Q: What does r2SCAN give for a vacant Si site near the interface of SiO2 on 4H-SiC(1-100) (3.7 Å into the 4H-SiC from interface 1, at a site bonded to 4 C) (remark: one site in one model; the defect moves or rebonds away from this site; the same calculation in HSE06 missed its lab check)?
A: The position of the +2/+1 charge transition level relative to the valence-band maximum of 4H-SiC is 0.82 eV, the position of the +1/0 charge transition level relative to the valence-band maximum of 4H-SiC is 1.59 eV and the position of the 0/-1 charge transition level relative to the valence-band maximum of 4H-SiC is 1.16 eV.